Calculated properties

1. W₂V₂S₅Se₃ in P3m1: r²SCAN+D3(BJ) formation energy -0.92 eV atom⁻¹
2. LaYCu2Si2 in P-3m1: HSE06 hybrid DFT (remark: doubtful: it includes the strain energy of another functional's geometry) formation energy -0.72 eV atom⁻¹